DFT results

LAK on r²SCAN geometries gives an O atom (bonded to 3 In; 3.27 Å from the defect) at interstitial H (charge +1; as a hydroxyl; nearest metals Zn at 2.5 Å, In at 2.6 Å, In at 2.6 Å, In at 3.0 Å and Zn at 3.2 Å) in amorphous In-Zn oxide (In:Zn = 5:1) (remark: such values missed their lab check; a learned potential made the glass) a ¹⁷O NMR quadrupolar coupling parameter C_Q of 3.78 MHz.
ωB97M-V/C-PCM//B3LYP-D4 predicts that the wet-etch step in which H3PO4 in water breaks the Si-O bond of the SiO2 cluster model Si(OH)2F-OSi(OH)3 (microsolvated by 6 extra waters, 1 mol/L etchant, associative route, not the most favorable path found) (remark: this method missed its lab check) has a Gibbs free energy barrier at 25 °C (largest rise from the reactants or any preceding minimum) of 73.6 kJ mol⁻¹.
PBEsol + Landauer transport predicts that grain-boundary C in bcc W (Σ5 (001) twist) (interstitial, 1.99 solute atoms/nm²) (remark: the same calculation in r2SCAN missed its lab check on pure metals' clean boundaries; may not be converged) has a solute contribution to the specific grain boundary resistance of -0.060 fΩ m², a RA of 1.83 fΩ m², an electron reflection coefficient R (mean) of 63.9 % and an area-normalised Landauer conductance, G/A of 0.3482 ×10¹⁵ S/m².
RPBE gives ordered Mg-for-Cu substitution (1 per 16 Cu sites) in copper (Fm-3m) (Cu15Mg (neutral, Im-3m), loaded in tension along [110] with the transverse and shear stresses relaxed) a true stress in tension at 10% strain of 3.27 GPa.